First-principles data

formula & symmetry & system & theory & remark & result \\
\hline
monoclinic titanium ruthenium oxide TiRu$_{3}$O$_{8}$ & No. 10 & - & r2SCAN & - & near-Fermi-level density of states (DOS, window half-width ≈ 0.4 eV) 0.583 states/eV per atom \\
MgLa3Al2 & P4/mmm & - & LDA & - & near-Fermi-level density of states (DOS, window half-width ≈ 0.4 eV) 0.818 states/eV per atom \\
orthorhombic ordered HfTa$_{0.5}$Nb$_{0.5}$O$_{4}$ & No. 35 & neutral O vacancy ($\mathrm{V_{O}}$) (site 4 of 4), 24-atom host supercell & r2SCAN & doubtful: the average over energy may be far from the value at the Fermi level itself, and can even change the other way & near-Fermi-level density of states (DOS, window half-width ≈ 0.4 eV) 0.309 states/eV per atom \\
LiWF6 & Fm-3m & Br substituting for F, 1 in 24 & PBEsol & - & near-Fermi-level density of states (DOS, window half-width ≈ 0.4 eV) 0.976 states/eV per atom \\
tetragonal Pd$_{4}$AuCu$_{3}$ intermetallic & No. 123 & - & vdW-DF-C09 & - & near-Fermi-level density of states (DOS, window half-width ≈ 0.4 eV) 0.833 states/eV per atom \\
tetragonal calcium palladium aluminum germanide Ca$_{2}$Pd$_{4}$AlGe$_{3}$ & No. 115 & neutral Pd self-interstitial ($\mathrm{Pd_{i}}$), 30-atom host supercell & HSE12 & - & near-Fermi-level density of states (DOS, window half-width ≈ 0.4 eV) 0.350 states/eV per atom \\
Hf3Ge2 & P4/mbm & Mg substituting for Ge, 1 in 12 & HSE06 & - & near-Fermi-level density of states (DOS, window half-width ≈ 0.4 eV) 0.516 states/eV per atom \\
trigonal YSb$_{4}$Te$_{7}$ & No. 164 & Sn-on-Sb substitution ($\mathrm{Sn_{Sb}}$) (3-fold site), substituted fraction x = 1/12 & LDA & - & near-Fermi-level density of states (DOS, window half-width ≈ 0.4 eV) 0.347 states/eV per atom \\
tetragonal magnesium lanthanum nitride MgLa$_{2}$N$_{2}$ & No. 139 & Cd-on-Mg substitution ($\mathrm{Cd_{Mg}}$), substituted fraction x = 1/5 & HSE06 & - & near-Fermi-level density of states (DOS, window half-width ≈ 0.4 eV) 0.249 states/eV per atom \\
tetragonal Pt$_{2}$CuZn intermetallic & No. 123 & neutral Zn antisite on the Pt site ($\mathrm{Zn_{Pt}}$), 32-atom host supercell & PBEsol & - & near-Fermi-level density of states (DOS, window half-width ≈ 0.4 eV) 0.455 states/eV per atom \\
monoclinic Ca$_{2}$Ag$_{2}$Al$_{3}$ intermetallic & No. 12 & Pd-on-Ag substitution ($\mathrm{Pd_{Ag}}$), substituted fraction x = 1/12 & PBEsol & - & near-Fermi-level density of states (DOS, window half-width ≈ 0.4 eV) 0.484 states/eV per atom \\
tetragonal hafnium silicide Hf$_{3}$Si$_{2}$ & No. 127 & Sb-on-Si substitution ($\mathrm{Sb_{Si}}$), substituted fraction x = 1/12 & HSE12 & - & near-Fermi-level density of states (DOS, window half-width ≈ 0.4 eV) 0.426 states/eV per atom \\
tetragonal IrNi$_{2}$Zn$_{4}$ intermetallic & No. 139 & Ru-on-Ir substitution ($\mathrm{Ru_{Ir}}$), substituted fraction x = 1/4 & BEEF-vdW & - & near-Fermi-level density of states (DOS, window half-width ≈ 0.4 eV) 0.402 states/eV per atom \\
TiTa4NbC6 & Pmm2 & Mn substituting for Nb, 1 in 4 & r2SCAN & - & near-Fermi-level density of states (DOS, window half-width ≈ 0.4 eV) 0.324 states/eV per atom; spin polarization ratio near the Fermi energy 6.19 %; net magnetic moment of the simulation cell (spin only) 3.804 Bohr magnetons; largest atomic spin magnetic moment 3.443 Bohr magnetons \\
orthorhombic ordered MgHfSb$_{0.25}$As$_{0.75}$ & No. 38 & - & r2SCAN & - & near-Fermi-level density of states (DOS, window half-width ≈ 0.4 eV) 0.395 states/eV per atom; Hill shear modulus 46.19 GPa; isotropic Young's modulus in the Voigt–Reuss–Hill (VRH) scheme 116.9 GPa; energy relative to the composition-weighted average of MgHfSb and MgHfAs in their I4/mmm forms 15.46 meV atom⁻¹; VRH Poisson's ratio 0.265; longitudinal sound speed in the polycrystalline material 4.335 km/s \\
CrCoGe & P63/mmc & Si substituting for Ge, 1 in 12 & r2SCAN+rVV10 & - & near-Fermi-level density of states (DOS, window half-width ≈ 0.4 eV) 0.561 states/eV per atom; spin polarization ratio near the Fermi energy 22.00 %; net magnetic moment of the simulation cell (spin only) 39.65 Bohr magnetons; largest atomic spin magnetic moment 2.849 Bohr magnetons \\
tetragonal MgWPt$_{2}$ intermetallic & No. 123 & - & optB86b-vdW & - & near-Fermi-level density of states (DOS, window half-width ≈ 0.4 eV) 0.509 states/eV per atom \\
MgPd2Ga & P63/mmc & - & HSE06 & - & near-Fermi-level density of states (DOS, window half-width ≈ 0.4 eV) 0.309 states/eV per atom \\
orthorhombic Y$_{6}$Rh$_{5}$Pd intermetallic & No. 65 & neutral Pd antisite on the Rh site ($\mathrm{Pd_{Rh}}$) (site 2 of 3), 36-atom host supercell & r2SCAN & - & near-Fermi-level density of states (DOS, window half-width ≈ 0.4 eV) 0.474 states/eV per atom \\
trigonal ordered Hf$_{0.6}$Ti$_{0.4}$Se$_{1.8}$Te$_{0.2}$ & No. 156 & neutral Te antisite on the Ti site ($\mathrm{Te_{Ti}}$) (next to 6 Se), 45-atom host supercell & rVV10 & - & near-Fermi-level density of states (DOS, window half-width ≈ 0.4 eV) 0.265 states/eV per atom \\
tetragonal TaPd intermetallic & No. 129 & In-on-Pd substitution ($\mathrm{In_{Pd}}$), substituted fraction x = 1/16 & r2SCAN & - & near-Fermi-level density of states (DOS, window half-width ≈ 0.4 eV) 0.647 states/eV per atom \\
tetragonal strontium manganese copper arsenide Sr$_{2}$MnCu$_{3}$As$_{4}$ & No. 115 & P-on-As substitution ($\mathrm{P_{As}}$) (site 2 of 3), substituted fraction x = 1/16 & r2SCAN & not the ground state & near-Fermi-level density of states (DOS, window half-width ≈ 0.4 eV) 0.201 states/eV per atom; spin polarization ratio near the Fermi energy 17.33 %; net magnetic moment of the simulation cell (spin only) 19.36 Bohr magnetons; largest atomic spin magnetic moment 4.253 Bohr magnetons \\
Zr6AuGa & Pm-3 & neutral He interstitial, 32-atom cell & r2SCAN & - & near-Fermi-level density of states (DOS, window half-width ≈ 0.4 eV) 0.802 states/eV per atom \\
trigonal iron aluminum silicide Fe$_{3}$Al$_{2}$Si & No. 164 & - & LDA & - & near-Fermi-level density of states (DOS, window half-width ≈ 0.4 eV) 0.974 states/eV per atom; spin polarization ratio near the Fermi energy -10.55 %; largest atomic spin magnetic moment 0.152 Bohr magnetons \\